Within QSGW+BSE, SrAl2ZrO6 (R32) is found to have a binding energy of the lowest direct exciton of 0.724 eV, an energy of the lowest bright exciton of 5.711 eV and a refractive index at 589 nm with excitons of 2.002.
Within BEEF-vdW, Mg2ScPd3 (P4/mmm) is found to have a lowest optical phonon at the zone centre (negative if imaginary) of 80.86 cm⁻¹.